Simulation summary

Task: estimate the vdW-DF3-opt1 result for the TiSi2C3(11-20) surface [P3m1] (film thickness 9.4 Å).
Answer: ionisation energy 4.83 eV

Q: What does N12-SX give for the (110) facet of CdO (cadmium monoxide) [I4/mcm] (film thickness 10.8 Å)?
A: The ionisation energy is 5.30 eV.